Calculated properties

Ge2SiSe4 in P2_1/c
functional: r2SCAN + spin-orbit coupling
bandgap (r2SCAN, SOC included): 1.70 eV